{"compound": "AcAlS₃", "space_group": "P6₃/mmc", "method": "r2SCAN meta-GGA", "magnetization M [μB/atom]": 0.00}
{"compound": "TlTeO₂F", "space_group": "Cm", "method": "r2SCAN+rVV10", "magnetization M [μB/atom]": 0.00}
{"compound": "NaGeBr₃", "space_group": "Cc", "method": "r2SCAN+rVV10", "magnetization M [μB/atom]": 0.00}
{"compound": "Pd₃Tl₇", "space_group": "P6₃mc", "method": "r2SCAN meta-GGA", "magnetization M [μB/atom]": 0.00}
{"compound": "SrPb(TeO₃)₂", "space_group": "Pm", "method": "rev-vdW-DF2", "magnetization M [μB/atom]": 0.00}
{"compound": "zinc iodide", "space_group": "C222", "method": "r2SCAN+rVV10", "magnetization M [μB/atom]": 0.00}
{"compound": "zinc tetracyanoplatinate", "space_group": "P4̄2m", "method": "r2SCAN meta-GGA", "magnetization M [μB/atom]": 0.00}
{"compound": "Cs₂CaH₄", "space_group": "I4/mmm", "method": "r2SCAN+rVV10", "magnetization M [μB/atom]": 0.00}
{"compound": "RhBe₄Ge", "space_group": "F4̄3m", "method": "r2SCAN meta-GGA", "magnetization M [μB/atom]": 0.00}
{"compound": "KGeF3", "space_group": "R3c", "method": "DFT (PBEsol)", "magnetization M [μB/atom]": 0.00}
{"compound": "Sn₂IF₃", "space_group": "Cmcm", "method": "r2SCAN+rVV10", "magnetization M [μB/atom]": 0.00}
{"compound": "ordered Ba₀.₅Sr₀.₅O", "space_group": "R3̄m", "method": "r2SCAN meta-GGA", "magnetization M [μB/atom]": 0.00}
{"compound": "Mg₂ZnN₂", "space_group": "P3̄m1", "method": "r2SCAN meta-GGA", "magnetization M [μB/atom]": 0.00}
{"compound": "Ra₂SbTe₂F₃", "space_group": "Aem2", "method": "r2SCAN+rVV10", "magnetization M [μB/atom]": 0.00}
{"compound": "Li₅BiO₅", "space_group": "P1̄", "method": "r2SCAN meta-GGA", "magnetization M [μB/atom]": 0.00}
{"compound": "ScAlO3", "space_group": "R3c", "method": "r2SCAN meta-GGA", "magnetization M [μB/atom]": 0.00}